DFT results

With r²SCAN+rVV10, we obtain for a surface Hf atom (bonded to 4 O and 2 F, and to Cl of the adsorbate; 0.9 Å below the adsorbate-free surface's top heavy atom) beside reacted SiMe3Cl (split into C3H9Si (on O) and Cl (on Hf)) on fluorinated m-HfO₂(001) with 7.6 bridging F/nm² (coverage 0.95 per nm²) (remark: one of several forms of this termination; the surface is metastable, as it has a lower form; other products may be lower) a Hf-O bond length (min) of 2.04 Å, a longest Hf–O bond length of 2.31 Å, a Hf-F bond length (min) of 2.09 Å, a longest Hf–F bond length of 2.10 Å and a length of the Hf-Cl bond to the adsorbed species of 2.42 Å. With r²SCAN+rVV10, we obtain for a Hf atom (bonded to 4 O, and to 3 O of the surface) of intact adsorbed Hf(OMe)4 on 4H-SiC(0001), with one OH on each top Si atom (coverage 1.02 per nm²) (remark: an idealized termination) a Hf-O bond length (min) of 1.96 Å, a longest Hf–O bond length of 2.04 Å, a shortest Hf–O bond length to the surface of 2.39 Å, a maximum Hf–O bond distance to the substrate of 2.41 Å and a height h above the top non-H atom of the adsorbate-free slab of 1.7 Å. Calculations on a Hf atom (bonded to 4 O) of gaseous tetraethoxohafnium (Hf(OEt)4) (isolated molecule) with r²SCAN+rVV10 yield a Hf-O bond length (min) of 1.91 Å and a longest Hf–O bond length of 1.92 Å. Calculations on a Hf atom (in C2H8HfInO3; bonded to 3 O, and to 2 O of the surface) of the adsorbed product of the step Hf-O-H* + InMe3 → Hf-O-InMe2* + CH4 (earlier: HfCl4 binds at O-H and loses Cl as HCl, then H2O replaces the grafted group's Cl with OH, releasing HCl (three times)) on α-cristobalite SiO₂(101) surface with 4.9 single silanol groups per nm² (coverage 0.61 per nm²) with r²SCAN+rVV10 (remark: the product may have lower forms) yield a Hf-O bond length (min) of 1.94 Å, a longest Hf–O bond length of 2.03 Å, a shortest Hf–O bond length to the surface of 1.94 Å, a maximum Hf–O bond distance to the substrate of 2.31 Å and a height h above the top non-H atom of the adsorbate-free slab of 1.1 Å.